crystal, system, functional, remark, result
amorphous Al2O3 with 7.2 OH per nm², "reaction O-H* + Si2Cl6 → O-Si(SiCl3)Cl2* + HCl (first ligand exchange; SiCl3 = trichlorosilyl), 1.11 nm² cell", r2SCAN+rVV10, one patch of a glass that a learned potential made; other bonds change too, length of the new Si-O bond in the product 1.57 Å
α-cristobalite SiO2(101) surface with 4.9 single silanol groups/nm², "reaction O-SiH3* + iPrOH → O-SiH2(OiPr)* + H2 (co-reactant's ligand exchange; following O-H* + SiH3(NiPr2) → O-SiH3* + HNiPr2; the grafted Si is bonded to one O of the surface), slab area 1.63 nm² per cell", r2SCAN+rVV10, -, length of the new Si-O bond in the product 1.65 Å; length of the new H-O bond in the product 0.99 Å